| compound | system | theory | remark | result |
|---|---|---|---|---|
| non-crystalline HfO2 with 6.7 surface OH groups per square nanometer | HfCl4 adsorbed on a full inhibitor layer of 1,2-ethanedithiol (bound by ethanedithiol + OH* → C2H5S2* + H2O; 3.3 per nm²), less one molecule per cell,, 1.19 nm² supercell, gas pressure 10 Pa | transition-state theory on rev-vdW-DF2//r2SCAN+rVV10 | not checked against measurements; one patch of a glass that a learned potential made; with estimated vibrations | log10 θ_eq of the intact molecule at 250 °C, neglecting reactions -3.1 |
| amorphous Al2O3 with 7.2 OH per nm², carrying the product of O-H* + CoCp(CO)2 → O-Co(CO)2* + CpH | reaction Co(CO)2* + H2 → Co(CO)(H2)* + CO (with the co-reactant's H-H bond parted), 1.11 nm² cell | r2SCAN+rVV10 | not checked against measurements; one patch of a glass that a learned potential made; the slab has a lower form | reaction energy between isolated reactants and isolated products 1.40 eV |